Calculated properties

formula & symmetry & case & method & remark & substitution energy E_sub [eV] \\
\hline
InGaO₃ II & - & Co_{Ga}, 1 in 8 & r2SCAN+rVV10 & - & 3.1 \\
Rh2InSi & P4/mmm & Sn substituting for In, 1 in 8 & r2SCAN & - & 0.7 \\
TaRhAl2 & P4/mmm & Hf substituting for Ta, 1 in 8 & SevenNet-0 (machine-learned potential) & doubtful: it relaxed to a cell whose proportions differ from the given one's by over 8% & 0.0 \\
CaAs₂ & Pnma & Si_{As} (7-fold site), 1 in 16 & HSE06 & doubtful: it includes the strain energy of another functional's geometry & 1.0 \\
HfSSe & P1 & Sb_{Se} (site 1 of 5), 1 in 10 & r2SCAN+D3(BJ)-ATM & doubtful: it includes the strain energy of another functional's geometry & 2.9 \\
cubic tantalum carbide & - & Ga_{Ta}, 1 in 27 & MACE-MPA-0 (machine-learned potential) & - & 3.8 \\
Ti₂Rh & I4/mmm & Zn_{Rh}, 1 in 9 & HSE06 & - & 2.2 \\
L11 PtCu & R3̄m & Li_{Pt}, 1 in 16 & HSE06 & - & 0.0 \\
In₇As₅Sb₂ & C2/m & Sn_{Sb}, 1 in 4 & r2SCAN-L & doubtful: it includes the strain energy of another functional's geometry & 0.3 \\
ordered InP₀.₅As₀.₅ & Cm & Mg_{In} (site 1 of 8), 1 in 16 & BLYP & doubtful: it includes the strain energy of another functional's geometry & -0.3 \\
Mn₂SnS₄ & Cmmm & N_{S} (5-fold site), 1 in 16 & PET-OMat-S (machine-learned potential) & - & 1.8 \\
barium zirconate & Imma & K_{Ba}, 1 in 8 & LDA & doubtful: it includes the strain energy of another functional's geometry & 4.5 \\
LaPtSn₂ & P2₁/m & Al_{Sn} (site 1 of 3), 1 in 16 & HSE06 & - & -0.3 \\
hexagonal zinc metatitanate & - & Se_{Zn}, 1 in 8 & HSE06 & doubtful: it includes the strain energy of another functional's geometry & 5.2 \\
Zr3SnN & Cmcm & Ti substituting for Sn, 1 in 6 & HSE06 & - & 1.7 \\
Mg₂ZnO₃ & P3̄m1 & Ag_{Zn}, 1 in 4 & LAK & doubtful: it includes the strain energy of another functional's geometry & 4.0 \\
BaNiO3 & P63mc & Mo substituting for Ni, 1 in 6 & PBEsol & doubtful & -3.9 \\
Rh4NiZnIn2 & P4/mmm & Ag substituting for Zn, 1 in 4 & PET-OMat-S (machine-learned potential) & - & 1.3 \\
ScFeCo₂Sb₂ & Pmn2₁ & Pt_{Fe}, 1 in 4 & PBEsol & - & 0.0 \\
Cd5Hg3Se4Te4 & Pm & Ga substituting for Hg (site 1 of 3), 1 in 6 & GAM & doubtful: it includes the strain energy of another functional's geometry & -0.5 \\
platinum diselenide & - & Ga_{Pt} in a sheet, 1 in 12 & r2SCAN & - & 0.5 \\
HfTe & P4/nmm & Bi_{Hf}, 1 in 16 & OFR2 & doubtful: it includes the strain energy of another functional's geometry & 1.9 \\
Pb₆SnS₇ & Immm & Cl_{S} (site 4 of 4), 1 in 14 & PET-OMAD-S (machine-learned potential) & - & -0.4 \\
ordered In₀.₆₂₅Ga₀.₃₇₅Te₀.₂₅Se₀.₇₅ & P1 & Bi_{Se} (site 3 of 6), 1 in 12 & vdW-DF-cx & doubtful: it includes the strain energy of another functional's geometry & 1.9 \\